DFT results

Formula & System & Functional & Remark & Nuclear quadrupole coupling constant C_Q of ¹⁷O [MHz] \\
\hline
a-InGaZnO$_{4}$ model prepared by cooling at 3 K/ps & O atom (bonded to 1 In, 2 Ga and 1 Zn; 3.58 Å from the defect) at an O vacancy (charge 0; the missing O was bonded to 2 Ga and 1 Zn; nearest metals Zn at 1.4 Å, Ga at 1.6 Å, Ga at 2.6 Å, Ga at 3.2 Å and Zn at 3.5 Å) & HSE06 on r²SCAN geometries & such values missed their lab check; a learned potential made the glass & 3.86 \\